DFT results

TPSSh run on Rb2BaCd2Se3S (Cm, no. 8) (remark: doubtful: it includes the strain energy of another functional's geometry) finished: ΔE_mix vs. C2/m Rb2BaCd2Se4 and C2/m Rb2BaCd2S4 = 5.489 meV per atom